DFT results

With MACE-MPA-0 (machine-learned potential), we obtain for Ti2Hf2N3 (Imm2) an energy of formation of -1.6 eV per atom. Calculations on Cu2MgGeTe4 (I-42m) with PET-OMAD-S (machine-learned potential) yield an energy of formation of -0.2 eV per atom. Calculations on Ni2IrSr2 (Immm) with DFT (LDA) (remark: doubtful: it includes the strain energy of another functional's geometry) yield an energy of formation of -0.1 eV per atom. Calculations on Al2SrB2O7 (R32) with DFT-PBEsol yield an energy of formation of -2.9 eV per atom. With RPA@r2SCAN, we obtain for Pt3Mo (I4/mmm) (remark: doubtful: it includes the strain energy of another functional's geometry) an energy of formation of -0.3 eV per atom. With OFR2, we obtain for Al2B (R-3m) an energy of formation of 0.0 eV per atom. Calculations on Zn3CdBe3Te7 (R3m) with DFT-HSE06 (remark: doubtful: it includes the strain energy of another functional's geometry) yield an energy of formation of -0.5 eV per atom. Calculations on Al3HgZn2Sc6 (Cmmm) with DFT-PBEsol yield an energy of formation of -0.5 eV per atom. With DFT (LDA), we obtain for Au5Fe (Cmmm) (remark: doubtful: it includes the strain energy of another functional's geometry) an energy of formation of 0.2 eV per atom. Calculations on Sc3In2N5 (R-3m) with BEEF-vdW yield an energy of formation of -1.0 eV per atom. Calculations on Pd2SrP2 (I4/mmm) with LAK (remark: doubtful: it includes the strain energy of another functional's geometry) yield an energy of formation of -0.8 eV per atom. Calculations on IrHfLiGe (F-43m) with DFT (LDA) yield an energy of formation of -0.8 eV per atom. With DFT-HSE06, we obtain for V3Ta2HfC6 (P4mm) (remark: doubtful: it includes the strain energy of another functional's geometry) an energy of formation of -0.6 eV per atom. With BLYP, we obtain for TiVGe (P-62m) (remark: doubtful: it includes the strain energy of another functional's geometry) an energy of formation of -0.2 eV per atom. Calculations on SnHfS2Te2 (P-3m1) with r2SCAN+rVV10 yield an energy of formation of -0.8 eV per atom. With PET-MAD-S 1.6 (machine-learned potential), we obtain for In2ZnLa3 (P4/mmm) an energy of formation of -0.5 eV per atom.